According to transition-state theory on ωB97M-V//r2SCAN+rVV10, the reaction O-H* + InMe3 → O-InMe2* + CH4 (InMe3 = trimethylindium) at a full inhibitor layer of aniline (bound by aniline + OH* → C6H6N* + H2O; 4.2 per nm²) on amorphous HfO2 with 6.7 OH per nm² (1.19 nm² cell, gas at 10 Pa) (remark: not checked against measurements; one patch of a glass that a learned potential made; with estimated vibrations) has a lg(r_net / s⁻¹) per site, competing pathways excluded, T = 150 °C of -12.9, a lg(r_net / s⁻¹) per site, competing pathways excluded, T = 250 °C of -11.0 and a lg(r_net / s⁻¹) per site, competing pathways excluded, T = 350 °C of -9.7.
According to transition-state theory on ωB97M-V//r2SCAN+rVV10, the reaction Co(C5H5)* + H2 → CoH* + CpH on methylated amorphous SiO2 (a model of SiOCH), with 2.8 Si-CH3 and 1.4 OH per nm², carrying the product of O-H* + CoCp2 → O-Co(C5H5)* + CpH (supercell area 1.45 nm², p_gas = 10 Pa) (remark: not checked against measurements; one patch of a glass that a learned potential made; the precursor's own reaction is doubtful; the slab may have a lower form) has an Arrhenius activation energy for product desorption into the gas phase at 250 °C of 0.91 eV and a common logarithm of k_des in s⁻¹ for the volatile product at 250 °C of 9.4.
According to optB88-vdW//r2SCAN+rVV10, the reaction Ru(cymene)(chd) → Ru(cymene)* + chd* (Ru(cymene)(chd) = (1,3-cyclohexadiene)(p-cymene)ruthenium) at a full inhibitor layer of aniline (bound by aniline → C6H6N* + ½ H2; 4.5 per nm²) on bare TiN(100) (1.78 nm² cell) (remark: not checked against measurements; a surface atom is drawn up, over an unknown barrier; from a constrained structure, not a true saddle) has a saddle-point energy relative to the isolated reactants of 5.21 eV and an ETS − EIS, with the adsorbed state as initial state (IS) of 6.04 eV.
At the rev-vdW-DF2//r2SCAN+rVV10 level, bis(ethylcyclopentadienyl)ruthenium adsorbed on a full inhibitor layer of aniline (bound by aniline → C6H6N* + ½ H2; 4.0 per nm²) on Ru(0001), with a quarter layer of O in hcp hollows (2×2) (1.76 nm² cell) (remark: not checked against measurements) shows a molecular adsorption energy, E(surface + molecule) − E(surface) − E(molecule) of -0.60 eV.
According to rev-vdW-DF2//r2SCAN+rVV10, the reaction MoOF4 → MoOF4* (between the inhibitors) at a full inhibitor layer of butanethiol (bound by BuSH → C4H9S* + ½ H2; 6.1 per nm²), less one molecule per cell, on clean (110) surface of tungsten (1.48 nm² surface unit cell) (remark: not checked against measurements; the reference layer relaxed to a lower form; the top may be a constrained point on the way into the layer) has a saddle-point energy relative to the isolated reactants of -1.17 eV.
At the RPBE//r2SCAN+rVV10 level, the reaction RuO4 → RuO3* + O* on bare Cu(100) (1.01 nm² cell) (remark: not checked against measurements; the path was followed in a higher electronic state) shows a reaction energy to the adsorbed products relative to the separated reactants (annealed surface) of -1.79 eV.
At the ωB97M-V//r2SCAN+rVV10 level, H2 adsorbed on amorphous Al2O3 with 7.2 OH per nm², carrying the product of O-H* + MoCp2H2 → O-MoH2(C5H5)* + CpH (1.11 nm² surface unit cell) (remark: not checked against measurements; one patch of a glass that a learned potential made; the slab has a lower form) shows a molecular adsorption energy, E(surface + molecule) − E(surface) − E(molecule) of -0.13 eV.